We ran DFT-r2SCAN on Y5Ni2Ga (I4/mcm) and found that its ħω_p is 2.16 eV, its rms electron group velocity at E_F is 2.17 ×10⁵ m/s, its ρ_0λ product is 25.0 ×10⁻¹⁶ Ω m², its ħω_p,min is 2.15 eV, its largest intraband plasma frequency is 2.18 eV and its best-axis ρλ is 24.4 ×10⁻¹⁶ Ω m².
When hexagonal As2PRu3Sc3 (P-62m) is calculated with DFT-r2SCAN, the absorptive part of the interband relative permittivity at 0.5 eV is 9.2, the absorptive part of the interband relative permittivity at 0.75 eV is 8.8, the absorptive part of the interband relative permittivity at 1 eV is 10, the absorptive part of the interband relative permittivity at 1.25 eV is 12, the absorptive part of the interband relative permittivity at 1.5 eV is 15 and the absorptive part of the interband relative permittivity at 2 eV is 20.